hybrid DFT (HSE06) predicts that a Si dangling bond (backed by three C) near the interface of Al2O3 on 4H-SiC(0001) (0.9 Å into the 4H-SiC from interface 1, the Si face, (0001), of 4H-SiC against Al2O3, total charge +1, reaction: Si-H + H on an anion → bare Si + H2) (remark: one path at one site in one model; the H2 is bound to the site; this method missed its lab check) has an energy of the initial state relative to the neutral dangling bond alone, H2 in the gas and a hole at the valence edge of 4H-SiC of -2.75 eV.

HISS predicts that a Si dangling bond (backed by three C) near the interface of SiO2 on 4H-SiC(11-20) (0.8 Å into the 4H-SiC from interface 2, total charge +1, reaction: Si-H + H in a bond of the channel → bare Si + H2) (remark: one path at one site in one model; an end point may not be fully relaxed; the path dips below its start; the same calculation in HSE06 missed its lab check) has an energy of the initial state relative to the neutral dangling bond alone, H2 in the gas and a hole at the valence edge of 4H-SiC of -1.20 eV.